{"formula": "non-crystalline SiO2 with 4.1 surface OH groups per square nanometer", "case": "tricarbonyl(2,3-dimethylbutadiene)ruthenium adsorbed on a full inhibitor layer of acetic acid (bound by AcOH + OH* → C2H3O2* + H2O; 3.4 per nm²), supercell area 1.45 nm², p_gas = 10 Pa", "xc": "transition-state theory on HSE06-D3(BJ)//r2SCAN+rVV10", "remark": "not checked against measurements; one patch of a glass that a learned potential made; the slab has a lower form; with estimated vibrations", "log10 of the fractional coverage of physisorbed or chemisorbed intact molecules in equilibrium with the gas at 250 °C, not counting reactions": -7.8}
{"formula": "AlN(0001), with NH2 on three in four of the top Al atoms and NH3 on the rest", "case": "reaction Ru(chd)(CO)3 → Ru(chd)(CO)2* + CO (Ru(chd)(CO)3 = tricarbonyl(1,3-cyclohexadiene)ruthenium), 1.00 nm² cell", "xc": "ωB97M-V//r2SCAN+rVV10", "remark": "not checked against measurements; the polar slab has an unscreened field", "final-state energy with products adsorbed, relative to reactants at infinite separation [eV]": 1.32, "reaction energy from the separated reactants to the separated products [eV]": 1.53, "gaseous product desorption energy [eV]": 0.21}
{"formula": "amorphous In-Ga-Zn oxide (In:Ga:Zn = 1:3:2)", "case": "O atom (bonded to 1 In, 1 Ga and 1 Zn; 3.87 Å from the defect) at interstitial H (charge -1; as H on metal; nearest metals In at 1.8 Å, Zn at 2.0 Å, In at 2.8 Å, Ga at 2.9 Å and Zn at 3.2 Å)", "xc": "HSE06 on r2SCAN geometries", "remark": "such values missed their lab check; a learned potential made the glass; usually not the lowest form at this charge", "¹⁷O quadrupole coupling constant (C_Q) [MHz]": 3.82}
{"formula": "clean gold (111) surface", "case": "ordered monolayer of the thiol C4H10S (R-SH → RS* + ½ H2, R = butyl)", "xc": "rev-vdW-DF2", "remark": "not checked against measurements; without the metal adatoms that real thiolates bind; without the herringbone reconstruction; a small difference, which magnifies errors", "differential reaction energy per molecule from 3.92 to 4.58 molecules/nm² (negative = favorable) [eV]": -0.8, "differential reaction energy per molecule from 4.58 to 5.49 molecules/nm² (negative = favorable) [eV]": 0.1}
{"formula": "pseudomorphic Co on Mo(100)", "xc": "GGA-PBEsol", "remark": "the same calculation in r2SCAN+rVV10 missed its lab check on wetting", "formation energy per atom of monolayer 1 relative to the unstrained bulk metal (negative = wetting) [eV]": -0.30, "differential formation energy per atom of monolayer 2 (reference: unstrained bulk metal) [eV]": 0.34, "differential formation energy per atom of monolayer 3 (reference: unstrained bulk metal) [eV]": 0.26, "γ(1 ML/substrate) − γ(bare substrate), with μ_metal = E_bulk [J/m^2]": -0.49, "−E_ads per atom for the first monolayer, relative to free atoms (positive = bound) [eV]": 6.12, "energy of the substrate-capped first monolayer relative to the uncapped overlayer, per film atom [eV]": 0.59}
{"formula": "gaseous Ni(O)H⁺", "case": "triplet, rearranged, cation of: hydridooxonickel", "xc": "r2SCAN-D4//ωB97X-D3(BJ)", "remark": "the singlet is spin-contaminated, so the true gap is probably about twice this", "relative electronic energy of the singlet (triplet = 0) [eV]": 0.46}
{"formula": "bare surface of amorphous InGaZnO4", "case": "reaction HfCl3* → HfCl2* + Cl* (further dissociation; following HfCl4 → HfCl3* + Cl*; the grafted Hf is bonded to three O of the surface), simulation box cross-sectional area: 1.16 nm2", "xc": "HSE06-D3(BJ)//r2SCAN+rVV10", "remark": "not checked against measurements; one patch of a glass that a learned potential made; other bonds change too", "reaction energy [eV]": 0.26}
{"formula": "α-gallium mononitride", "case": "point defect F_i, charge 0, spin 1/2, about Cs symmetry, nucleus: F with 1 Ga at 1.87 Å and 1 N at 2.14 Å, part of the defect, 2.14 Å from the atom with the most spin", "xc": "DD-PBE0 on HSE06 geometries", "remark": "this charge is never the stable one", "isotropic ¹⁹F hyperfine coupling constant [MHz]": 314, "b(¹⁹F) in A∥ = a + 2b [MHz]": 152, "Voronoi spin population of the atom [electrons]": 0.077}
{"formula": "Sc4NCl6", "sg": "Pbam", "case": "r2SCAN structure, axes c < a < b", "xc": "HSE", "areal ballistic conductance for transport normal to the (111) plane [×10¹⁵ S/m²]": 0.292}
{"formula": "H-terminated Ge(110) (one H per surface Ge atom)", "case": "etch step (*Ge)(*GeH)2GeH + HF(g) + HF(g) → (*Ge)(*GeH)2GeF + HF(g) + H2(g) (HF replacing H, with a second HF as the proton's relay), simulation box with 1.36 nm² in-plane area", "xc": "HSE06-D3(BJ)//r2SCAN+rVV10 with a CCSD(T) cluster correction", "remark": "not checked against measurements", "total binding energy of the two coadsorbed reactants relative to the free molecules and surface (negative if bound) [eV]": -0.38, "reaction energy from separated reactants to separated products [eV]": -0.25, "reaction energy before product desorption (relative to isolated reactants) [eV]": -0.68, "energy required to desorb both gaseous products [eV]": 0.43}
{"formula": "elemental silicon-I", "case": "point defect Fe_Si, charge 0, spin 2, about Cs symmetry, nucleus: Fe with 4 Si at 2.39 to 2.44 Å, part of the defect and with the most spin", "xc": "DD-PBE0 on HSE06 geometries", "Voronoi spin population of the atom [electrons]": 3.321}
{"formula": "Si-terminated C54-TiSi2(111) with one outermost-layer Si atom replaced by Al", "case": "unit cell with a < b < c", "xc": "BEEF-vdW on rescaled rev-vdW-DF2 geometries", "remark": "the same calculation in rev-vdW-DF2 missed its lab check on pure metals; the clean surface is partly reconstructed", "substitutional energy of Al at the Si site (μ_Al and μ_Si from the pure solids) [eV]": 0.30, "segregation energy ΔE_seg referenced to a like site 4.4 Å beneath the surface (negative values favour this site) [eV]": 0.00}
{"formula": "electron-induced dipolar dissociation of gaseous SiHCl2I into Cl⁻ and SiHClI⁺", "xc": "r2SCAN-D4//ωB97X-D3(BJ)", "remark": "not checked against measurements", "E_th (thermochemical, 0 K) [eV]": 8.58}
{"formula": "gaseous Sc(OH)", "case": "name: hydroxoscandium", "xc": "binary-encounter-Bethe (BEB) theory on Hartree-Fock orbitals with an ωB97M-V threshold", "remark": "not checked against measurements; its ionization threshold is unsure; Hartree-Fock's electronic state may differ from DFT's; spin-contaminated", "total electron-impact ionization cross section at the peak [Å²]": 7.21, "position of the maximum in the electron ionisation cross-section [eV]": 52}
{"formula": "wurtzite AlN with 8.33% Gd on the cation sublattice", "case": "0 GPa, Al44Gd4N48 quasirandom supercell, single configuration", "xc": "r²SCAN", "basal-plane static dielectric constant at fixed strain": 8.59, "κ_33 (static, fixed strain)": 10.33}
{"formula": "Al2O3 on GaN(0001)", "case": "O atom (bonded to 3 Al at 1.77 to 1.84 Å; 1.1 Å into the amorphous Al2O3 from the interface at the N face (000-1) of GaN) in a stack", "xc": "PBEsol ΔSCF on HSE06 geometries", "remark": "atoms' shifts narrowly missed their lab check; one small model of the interface; the glass has partly ordered", "E_B − ⟨E_B⟩ for O 1s (average taken inside the amorphous Al2O3) [eV]": 0.17, "O 1s binding-energy shift in the initial-state approximation, referenced to the mean line inside the amorphous Al2O3 layer [eV]": 0.42, "core-hole screening contribution to the O 1s shift with respect to the average line in the interior of the amorphous Al2O3 [eV]": -0.25}
{"formula": "H at the asymmetric 52.2° grain boundary (3 -4 0)/(2 -11 10) (Σ75) in bcc Mo", "case": "lowest arrangement found, 1.34 solute atoms per nm²", "xc": "r²SCAN", "smallest distance between an hydrogen atom and any molybdenum atom [angstrom]": 1.93, "average net Bader charge per H solute atom [e]": -0.46, "avg. Voronoi volume (H solutes) [Å³]": 11.2}
{"formula": "non-crystalline Ta2O5 with 4.7 surface OH groups per square nanometer", "case": "reaction [C2H5O]* + HfCl4 → Cl* + [C2H5O]HfCl3 at a full inhibitor layer of ethanol (bound by EtOH + OH* → C2H5O* + H2O; 4.7 per nm²), supercell area 1.27 nm², p_gas = 10 Pa", "xc": "transition-state theory on rev-vdW-DF2//r2SCAN+rVV10", "remark": "not checked against measurements; from a constrained structure, not a true saddle; one patch of a glass that a learned potential made; the products lie above the transition state; the slab has a lower form; the top may be a constrained point on the way into the layer; with estimated vibrations", "activation energy for reaction out of the adsorbed state from the Arrhenius equation at 250 °C [eV]": 0.27, "log10 k_fwd (k_fwd in s⁻¹, adsorbed reactant) at 250 °C": 9.5, "log10 of the reaction probability per surface collision at 250 °C": -4.4}
{"formula": "S + Ru system (two neutral atoms in free space)", "case": "lowest electronic state found, head-on collision, vs. center-of-mass energy", "xc": "scalar-relativistic PBE0", "remark": "not checked against measurements", "distance of closest approach at 1 eV [angstrom]": 1.620, "distance of closest approach at 3 eV [angstrom]": 1.558, "distance of closest approach at 10 eV [angstrom]": 1.420, "distance of closest approach at 30 eV [angstrom]": 1.238, "distance of closest approach at 100 eV [angstrom]": 1.002, "distance of closest approach at 300 eV [angstrom]": 0.784}
{"formula": "Ba-alloyed SrTiO3 perovskite with 3 Ba on the Sr sublattice per 4 formula units", "case": "lowest arrangement found, (001) film clamped to the lattice of SrRuO3, space group P4mm, pseudocubic axes a ≤ b, single domain at 0 K and fixed strain", "xc": "r2SCAN+rVV10 with its own Born charges and ε∞", "remark": "this method missed its lab check; for one orientation of the dopants; the cell is polar, so this may be a frozen ferroelectric's response; omits the quantum motion that keeps real SrTiO3 non-polar", "zero-frequency relative permittivity along a": 214, "zero-frequency dielectric constant for E ∥ b": 214, "total (ionic + electronic) dielectric constant in the c direction": 25.5}
{"formula": "Li + Au system (two neutral atoms in free space)", "case": "lowest electronic state found, head-on collision, vs. center-of-mass energy", "xc": "scalar-relativistic Hartree-Fock", "remark": "not checked against measurements", "distance of closest approach at 1 eV [angstrom]": 1.659, "distance of closest approach at 3 eV [angstrom]": 1.531, "distance of closest approach at 10 eV [angstrom]": 1.283, "distance of closest approach at 30 eV [angstrom]": 1.031, "distance of closest approach at 100 eV [angstrom]": 0.762, "distance of closest approach at 300 eV [angstrom]": 0.546}
{"formula": "gaseous PtS", "case": "name: platinum monosulfide", "xc": "CCSD(T)//ωB97X-D3(BJ)", "remark": "not checked against measurements", "IP_vert [eV]": 9.33, "AIE [eV]": 9.33}
{"formula": "adsorbed Cu monomer on clean NiSi(010) (Miller indices referred to the Pnma cell with shortest edge b)", "xc": "r2SCAN+rVV10", "remark": "the thin slab distorts; the surface is metastable, as it has a lower form", "shortest distance to an Si atom at the transition state of the lowest-barrier hop [angstrom]": 2.19, "adatom z coordinate at the saddle point of the easiest hop, with the clean surface's topmost atom at z = 0 [angstrom]": 1.14, "Bader charge at the saddle point of the lowest-barrier hop [e]": -0.09, "Hirshfeld spin moment (absolute value) of the diffusing adatom at the top of the lowest hopping barrier [Bohr magnetons]": 0.00}
{"formula": "gas-phase dissociative ionization e⁻ + Nb(NMe2)3 → Nb(NMe2)2⁺ + NMe2 + 2 e⁻", "xc": "ωB97M-V//ωB97X-D3(BJ)", "remark": "not checked against measurements", "E_th (thermochemical, 0 K) [eV]": 9.02}